Computed values

- PtAuAl$_{4}$ (space group P4/mmm, #123): r2SCAN temperature coefficient of resistivity at 300 K 0.38 % per K, 77 K resistivity 0.94 uOhm cm, lowest 8 nm nanowire resistivity among the three axes at 300 K 18 uOhm cm, current-weighted average electron MFP ⟨ℓ⟩ at 300 K 15 nm, τ$_{Drude}$ (300 K) 12 fs, electronic thermal conductivity from the Wiedemann–Franz law at 300 K 110 W/m-K
- Sc3As2Te (space group I4/mmm): r2SCAN temperature coefficient of resistivity at 300 K 0.37 % per K, 77 K resistivity 2.8 uOhm cm, lowest 8 nm nanowire resistivity among the three axes at 300 K 39 uOhm cm, current-weighted average electron MFP ⟨ℓ⟩ at 300 K 9.9 nm, τ$_{Drude}$ (300 K) 15 fs, electronic thermal conductivity from the Wiedemann–Franz law at 300 K 34 W/m-K
- WRu$_{7}$ (space group P-6m2, #187): r2SCAN temperature coefficient of resistivity at 300 K 0.38 % per K, 77 K resistivity 1.6 uOhm cm, lowest 8 nm nanowire resistivity among the three axes at 300 K 19 uOhm cm, current-weighted average electron MFP ⟨ℓ⟩ at 300 K 7.2 nm, τ$_{Drude}$ (300 K) 9.6 fs, electronic thermal conductivity from the Wiedemann–Franz law at 300 K 51 W/m-K
- FeB-type TiSi: r2SCAN temperature coefficient of resistivity at 300 K 0.42 % per K, 77 K resistivity 1.6 uOhm cm, lowest 8 nm nanowire resistivity among the three axes at 300 K 55 uOhm cm, current-weighted average electron MFP ⟨ℓ⟩ at 300 K 16 nm, τ$_{Drude}$ (300 K) 39 fs, electronic thermal conductivity from the Wiedemann–Franz law at 300 K 35 W/m-K
- ZrHg$_{3}$ (space group Pm-3m, #221): r2SCAN temperature coefficient of resistivity at 300 K 0.34 % per K, 77 K resistivity 8.5 uOhm cm, lowest 8 nm nanowire resistivity among the three axes at 300 K 50 uOhm cm, current-weighted average electron MFP ⟨ℓ⟩ at 300 K 3.4 nm, τ$_{Drude}$ (300 K) 5.7 fs, electronic thermal conductivity from the Wiedemann–Franz law at 300 K 19 W/m-K
- Ta2AlC MAX phase (space group P63/mmc): PBEsol with spin–orbit coupling temperature coefficient of resistivity at 300 K 0.41 % per K, 77 K resistivity 2.0 uOhm cm, lowest 8 nm nanowire resistivity among the three axes at 300 K 19 uOhm cm, current-weighted average electron MFP ⟨ℓ⟩ at 300 K 9.3 nm, τ$_{Drude}$ (300 K) 14 fs, electronic thermal conductivity from the Wiedemann–Franz law at 300 K 47 W/m-K
- LuPtIn (space group P-62m, #189): PBEsol with spin–orbit coupling temperature coefficient of resistivity at 300 K 0.34 % per K, 77 K resistivity 9.1 uOhm cm, lowest 8 nm nanowire resistivity among the three axes at 300 K 30 uOhm cm, current-weighted average electron MFP ⟨ℓ⟩ at 300 K 5.0 nm, τ$_{Drude}$ (300 K) 8.7 fs, electronic thermal conductivity from the Wiedemann–Franz law at 300 K 17 W/m-K
- ZrTa3C4 (space group Pm-3m): PBEsol with spin–orbit coupling temperature coefficient of resistivity at 300 K 0.41 % per K, 77 K resistivity 2.4 uOhm cm, lowest 8 nm nanowire resistivity among the three axes at 300 K 23 uOhm cm, current-weighted average electron MFP ⟨ℓ⟩ at 300 K 5.3 nm, τ$_{Drude}$ (300 K) 5.8 fs, electronic thermal conductivity from the Wiedemann–Franz law at 300 K 43 W/m-K
- alpha-WB: r2SCAN temperature coefficient of resistivity at 300 K 0.40 % per K, 77 K resistivity 1.9 uOhm cm, lowest 8 nm nanowire resistivity among the three axes at 300 K 25 uOhm cm, current-weighted average electron MFP ⟨ℓ⟩ at 300 K 7.6 nm, τ$_{Drude}$ (300 K) 9.3 fs, electronic thermal conductivity from the Wiedemann–Franz law at 300 K 49 W/m-K
- Cu3Au-type PdCu$_{3}$: r2SCAN temperature coefficient of resistivity at 300 K 0.36 % per K, 77 K resistivity 0.41 uOhm cm, lowest 8 nm nanowire resistivity among the three axes at 300 K 12 uOhm cm, current-weighted average electron MFP ⟨ℓ⟩ at 300 K 33 nm, τ$_{Drude}$ (300 K) 34 fs, electronic thermal conductivity from the Wiedemann–Franz law at 300 K 270 W/m-K
- TaMoN (space group P4/nmm): PBEsol with spin–orbit coupling temperature coefficient of resistivity at 300 K 0.39 % per K, 77 K resistivity 1.6 uOhm cm, lowest 8 nm nanowire resistivity among the three axes at 300 K 23 uOhm cm, current-weighted average electron MFP ⟨ℓ⟩ at 300 K 16 nm, τ$_{Drude}$ (300 K) 14 fs, electronic thermal conductivity from the Wiedemann–Franz law at 300 K 63 W/m-K
- Y$_{2}$Sn$_{5}$ (space group Pmmn, #59): r2SCAN temperature coefficient of resistivity at 300 K 0.35 % per K, 77 K resistivity 5.0 uOhm cm, lowest 8 nm nanowire resistivity among the three axes at 300 K 31 uOhm cm, current-weighted average electron MFP ⟨ℓ⟩ at 300 K 7.6 nm, τ$_{Drude}$ (300 K) 9.1 fs, electronic thermal conductivity from the Wiedemann–Franz law at 300 K 29 W/m-K
- TbHg (space group Pm-3m, #221): r2SCAN temperature coefficient of resistivity at 300 K 0.34 % per K, 77 K resistivity 10 uOhm cm, lowest 8 nm nanowire resistivity among the three axes at 300 K 58 uOhm cm, current-weighted average electron MFP ⟨ℓ⟩ at 300 K 3.7 nm, τ$_{Drude}$ (300 K) 5.2 fs, electronic thermal conductivity from the Wiedemann–Franz law at 300 K 16 W/m-K
- Ag$_{3}$BiSe$_{4}$ (space group I-42m, #121): r2SCAN temperature coefficient of resistivity at 300 K 0.34 % per K, 77 K resistivity 30 uOhm cm, lowest 8 nm nanowire resistivity among the three axes at 300 K 160 uOhm cm, current-weighted average electron MFP ⟨ℓ⟩ at 300 K 2.9 nm, τ$_{Drude}$ (300 K) 8.1 fs, electronic thermal conductivity from the Wiedemann–Franz law at 300 K 5.4 W/m-K
- Ta$_{4}$N$_{5}$ (space group I4/m, #87): PBEsol with spin–orbit coupling temperature coefficient of resistivity at 300 K 0.39 % per K, 77 K resistivity 5.6 uOhm cm, lowest 8 nm nanowire resistivity among the three axes at 300 K 22 uOhm cm, current-weighted average electron MFP ⟨ℓ⟩ at 300 K 4.6 nm, τ$_{Drude}$ (300 K) 4.5 fs, electronic thermal conductivity from the Wiedemann–Franz law at 300 K 20 W/m-K
- WRu$_{3}$ (space group P6$_{3}$/mmc, #194): r2SCAN temperature coefficient of resistivity at 300 K 0.36 % per K, 77 K resistivity 4.2 uOhm cm, lowest 8 nm nanowire resistivity among the three axes at 300 K 25 uOhm cm, current-weighted average electron MFP ⟨ℓ⟩ at 300 K 3.5 nm, τ$_{Drude}$ (300 K) 5.4 fs, electronic thermal conductivity from the Wiedemann–Franz law at 300 K 26 W/m-K